Simulation summary

amorphous Si₃N₄ with 4.3×10¹⁴ cm⁻² NH₂ and 4.3×10¹⁴ cm⁻² NH, tetrakis(dimethylamido)hafnium adsorbed, cell footprint 1.16 nm² by rev-vdW-DF2//r²SCAN+rVV10 (remark: not checked against measurements; one patch of a glass that a learned potential made; the adsorbed molecule has a nearly broken bond; the slab has a lower form) → molecular adsorption energy (negative if bound) -0.98 eV
OH-terminated amorphous Al₂O₃ (7.2 OH nm⁻²), bis(ethylcyclopentadienyl)ruthenium adsorbed on a full inhibitor layer of ethanol (bound by EtOH + OH* → C2H5O* + H2O; 5.4 per nm²), cell footprint 1.11 nm² by r²SCAN+rVV10 (remark: not checked against measurements; one patch of a glass that a learned potential made; the slab has a lower form) → molecular adsorption energy (negative if bound) -0.76 eV
amorphous SiO2 with 4.1 OH per nm², methoxo(methyl)bis(methylcyclopentadienyl)hafnium adsorbed on a full inhibitor layer of (dimethylamino)trimethylsilane (bound by SiMe3(NMe2) + H* → SiC3H9* + C2H7N; 2.8 per nm²), 1.45 nm² cell by ωB97M-V//r²SCAN+rVV10 (remark: not checked against measurements; one patch of a glass that a learned potential made; the slab has a lower form) → molecular adsorption energy (negative if bound) -0.84 eV
bare W(110) surface, MoF6 adsorbed on a full inhibitor layer of butanethiol (bound by BuSH → C4H9* + S* + ½ H2; 2.7 per nm²), cell footprint 1.48 nm² by rev-vdW-DF2//r²SCAN+rVV10 (remark: not checked against measurements; the inhibitors move aside, over an unknown barrier) → molecular adsorption energy (negative if bound) -1.62 eV
bare Ru(0001) surface, tetrakis(dimethylamido)hafnium adsorbed on a full inhibitor layer of chlorotrimethylsilane (bound by SiMe3Cl → SiC3H8Cl* + ½ H2; 1.9 per nm²), less one molecule per cell,, cell footprint 1.57 nm² by rev-vdW-DF2//r²SCAN+rVV10 (remark: not checked against measurements; includes a rearrangement of the surface; the inhibitors move aside, over an unknown barrier; the reference layer relaxed to a lower form) → molecular adsorption energy (negative if bound) -1.71 eV